First-principles data

r2SCAN ΔSCF on r2SCAN+rVV10 geometries run on dimerized Si(100) (2×1) with a monolayer of H, one on each dimer atom, Sb atom (in C4H10O2Sb; bonded to 2 O, and to Si of the surface) of the adsorbed product of the step Si-H* + Sb(OEt)3 → Si-Sb(OEt)2* + EtOH, adsorption density 0.85 nm⁻² (remark: not checked against measurements; the product may have lower forms) finished: initial-state part of the Sb 3d5/2 shift (relative to Sb bonded to 3 O in gaseous Sb(OEt)3) = 0.00 eV